Computed values

Formula, Space group, Case, Functional, Remark, E_ads(H) − E_ads(O) (r2SCAN) [eV]
orthorhombic NiIr2Sn6, Immm, slab: large, r2SCAN meta-GGA, −1.42 eV on another face, -1.21